Simulation summary

cubic TaOsSb (F-43m), (110) surface, slab thickness = 13.1 Å | HSE06 | ionization energy 4.4 eV
HfSiO4 (I41/amd), Zn substituting for Si, 1 in 8 | PBEsol | net spin moment of the cell 2 μB | largest spin moment on one atom 0.295 μB
tetragonal AlHfNbO₆ (P4₂nm), (100) surface, slab thickness = 9.3 Å | HISS+SOC | electron affinity 4.4 eV
orthorhombic BaHOBr (Pnma), (010) surface, slab thickness = 4.3 Å | LDA (remark: doubtful: it includes the strain energy of another functional's geometry) | surface energy 0.4 J/m²
trigonal MgZn₅S₅Te (P3m1), neutral sulfur on the tellurium site, supercell size: 48 atoms | HSE06 | mean outward shift of the defect site's first shell of neighbours -0.213 Å | largest shift of a host atom 0.313 Å
cubic Mg₂ZrO₄ (Fd-3m), neutral magnesium on the zirconium site, supercell size: 28 atoms | LDA | net spin moment of the cell 1.999 μB | largest spin moment on one atom 0.308 μB
BiSb3S3Te3, Mg substituting for Bi in a sheet, 1 in 4 | r2SCAN (remark: doubtful) | net spin moment of the cell 0.950 μB
MgB2F8 (C2/m), neutral F vacancy (site 1 of 3), 33-atom cell, from the pure elements | optPBE-vdW (remark: doubtful: it includes the strain energy of another functional's geometry) | formation energy 6.5 eV
tetragonal SnHg₃Mg₄S₆Te₂ (I4mm) | PET-OMat-S (machine-learned potential) | volume 24 Å³ per atom
YNi4Sn6 (I-42m), (001) surface, 9.3 Å film | LDA | work function 4.5 eV
CaNi2Ga2 (I4/mmm), (100) surface, 8.1 Å film | LDA | work function 4.1 eV
hexagonal BaFe₂Al₉ (P6/mmm), neutral aluminum monovacancy (2-fold site), supercell size: 24 atoms | PBEsol | density of states within about 0.4 eV of the Fermi level 0.630 states/eV per atom | spin polarisation near the Fermi level -11.24 % | net spin moment of the cell 1.766 μB | largest spin moment on one atom 1.099 μB
monoclinic ordered InTe₀.₂₅S₀.₇₅ (Pm), antimony replacing tellurium, substituted fraction x = 1/4 | HSE06 (remark: doubtful: it includes the strain energy of another functional's geometry) | substitution energy 1.8 eV
GaBiTe2 (R-3m), (10-10) surface, 5.1 Å film | r2SCAN | theoretical band gap 0.2 eV
monoclinic NbWTi₄Si₂C₈ (Pm) | optB88-vdW (remark: doubtful: it includes the strain energy of another functional's geometry) | energy of mixing from WTi2SiC4 and NbTi2SiC4 in the Pm structure -7.669 meV/atom
monoclinic ordered Sn₀.₄Ge₀.₆S₀.₂Te₀.₁Se₀.₇ (Pm) | MACE-MPA-0 (machine-learned potential) (remark: doubtful: it relaxed to a cell whose proportions differ from the given one's by over 8%) | formation energy -0.3 eV per atom